DFT results

Task: estimate the DFT-r2SCAN result for rhombohedral B1 Eu1 N2 (R-3c, no. 167).
Answer: electrons per atom (filled shells, N 2p) 4.0 and band centre from the Fermi level (filled shells, N 2p) -2.91 eV

Task: estimate the DFT-r2SCAN result for MnGaAl3 (Imma).
Answer: electrons per atom (filled shells, Mn 3d) 6.0, band centre from the Fermi level (filled shells, Mn 3d) -2.27 eV, electrons per atom (filled shells, Ga 4s) 1.2, band centre from the Fermi level (filled shells, Ga 4s) -6.34 eV, electrons per atom (filled shells, Ga 4p) 2.1 and band centre from the Fermi level (filled shells, Ga 4p) -3.94 eV

Q: What does r2SCAN+rVV10 give for monoclinic C2H4N4O (P21/c, no. 14)?
A: The electrons per atom (filled shells, N 2p) is 3.3 and the band centre from the valence band top (filled shells, N 2p) is -4.71 eV.

Task: estimate the DFT-r2SCAN result for Y6Ni2Bi (Immm).
Answer: electrons per atom (filled shells, Bi 6p) 3.8 and band centre from the Fermi level (filled shells, Bi 6p) -3.17 eV

Q: What does DFT-r2SCAN give for Bi3InO6 (R-3)?
A: The electrons per atom (filled shells, In 5p) is 0.7, the band centre from the valence band top (filled shells, In 5p) is -3.61 eV, the electrons per atom (filled shells, O 2p) is 5.0 and the band centre from the valence band top (filled shells, O 2p) is -2.53 eV.

Q: What does DFT-r2SCAN give for Th6Mn23-type Zr6Fe23?
A: The electrons per atom (filled shells, Zr 4d) is 3.1, the band centre from the Fermi level (filled shells, Zr 4d) is -2.13 eV, the electrons per atom (filled shells, Fe 3d) is 6.8 and the band centre from the Fermi level (filled shells, Fe 3d) is -2.55 eV.

Q: What does DFT-r2SCAN give for ZrPd5As (P4/mmm)?
A: The electrons per atom (filled shells, As 4p) is 3.6 and the band centre from the Fermi level (filled shells, As 4p) is -4.94 eV.

Q: What does DFT-r2SCAN give for LiMgRhF6 (P42nm)?
A: The electrons per atom (filled shells, Rh 4d) is 7.0, the band centre from the valence band top (filled shells, Rh 4d) is -1.77 eV, the electrons per atom (filled shells, F 2p) is 5.7 and the band centre from the valence band top (filled shells, F 2p) is -4.32 eV.

Task: estimate the DFT-r2SCAN result for rhombohedral Am2 O8 P2 Sr1 (R-3m, no. 166).
Answer: electrons per atom (filled shells, Am 6d) 0.9, band centre from the valence band top (filled shells, Am 6d) -7.06 eV, electrons per atom (filled shells, Am 5f) 6.9, band centre from the valence band top (filled shells, Am 5f) -0.28 eV, electrons per atom (filled shells, P 3p) 1.1 and band centre from the valence band top (filled shells, P 3p) -9.10 eV

Q: What does r2SCAN+rVV10 give for monoclinic Pb4 S13 Sb6 (C2/m, no. 12)?
A: The electrons per atom (filled shells, Pb 6s) is 1.9, the band centre from the valence band top (filled shells, Pb 6s) is -6.95 eV, the electrons per atom (filled shells, Pb 6p) is 1.5, the electrons per atom (filled shells, Sb 5s) is 1.8, the band centre from the valence band top (filled shells, Sb 5s) is -8.27 eV and the electrons per atom (filled shells, Sb 5p) is 2.4.

Q: What does DFT-r2SCAN give for cubic In1 Mg1 Zr6 (Pm-3, no. 200)?
A: The electrons per atom (filled shells, Zr 4d) is 3.2, the band centre from the Fermi level (filled shells, Zr 4d) is -1.27 eV, the electrons per atom (filled shells, In 5s) is 1.1, the band centre from the Fermi level (filled shells, In 5s) is -6.27 eV, the electrons per atom (filled shells, In 5p) is 2.6 and the band centre from the Fermi level (filled shells, In 5p) is -2.27 eV.

Task: estimate the DFT-r2SCAN result for rhombohedral B3 H12 K1 Zn1 (R3, no. 146).
Answer: electrons per atom (filled shells, K 3p) 6.0, band centre from the valence band top (filled shells, K 3p) -11.31 eV, electrons per atom (filled shells, Zn 3d) 10, band centre from the valence band top (filled shells, Zn 3d) -4.58 eV, electrons per atom (filled shells, B 2p) 2.9 and band centre from the valence band top (filled shells, B 2p) -1.09 eV

Task: estimate the r2SCAN+rVV10 result for triclinic C13H15ClINO2 (P-1, no. 2).
Answer: electrons per atom (filled shells, N 2p) 3.1, band centre from the valence band top (filled shells, N 2p) -6.77 eV, electrons per atom (filled shells, I 5p) 4.9, band centre from the valence band top (filled shells, I 5p) -1.81 eV, electrons per atom (filled shells, Cl 3p) 5.7 and band centre from the valence band top (filled shells, Cl 3p) -1.39 eV

Task: estimate the DFT-r2SCAN result for tetragonal Ba1 Ir1 P2 Ru1 (I-4m2, no. 119).
Answer: electrons per atom (filled shells, Ba 5p) 6.0, band centre from the Fermi level (filled shells, Ba 5p) -14.35 eV, electrons per atom (filled shells, Ru 4d) 7.4, band centre from the Fermi level (filled shells, Ru 4d) -3.22 eV, electrons per atom (filled shells, Ir 5d) 7.9 and band centre from the Fermi level (filled shells, Ir 5d) -4.05 eV

Q: What does DFT-r2SCAN give for tetragonal Ru3 V2 (I4/mmm, no. 139)?
A: The electrons per atom (filled shells, V 3d) is 3.8, the band centre from the Fermi level (filled shells, V 3d) is -3.00 eV, the electrons per atom (filled shells, Ru 4d) is 7.3 and the band centre from the Fermi level (filled shells, Ru 4d) is -3.28 eV.

Q: What does DFT-r2SCAN give for tetragonal Cu1 Nb2 Pt9 (P4/mmm, no. 123)?
A: The electrons per atom (filled shells, Nb 4d) is 4.0, the band centre from the Fermi level (filled shells, Nb 4d) is -4.02 eV, the electrons per atom (filled shells, Pt 5d) is 8.9, the band centre from the Fermi level (filled shells, Pt 5d) is -3.84 eV, the electrons per atom (filled shells, Cu 3d) is 9.8 and the band centre from the Fermi level (filled shells, Cu 3d) is -1.93 eV.